Calculated properties

Formula; Functional; Theoretical band gap Eg [eV]
anti-K2NiF4-type Ba4Sb2O; r2SCAN+rVV10; 0.91